Computed values

- amorphous Si92B8 oxynitride with 92% N: r²SCAN+rVV10 (remark: a learned potential made the glass; this method failed its lab check; its conductivities tend to be low) κAF at 300 K 1.43 W/m-K, Dth at 300 K 0.699 mm²/s
- amorphous Zr63Si29Y8 oxide: r²SCAN+rVV10 (remark: a learned potential made the glass; this method failed its lab check; its conductivities tend to be low) κAF at 300 K 0.858 W/m-K, Dth at 300 K 0.375 mm²/s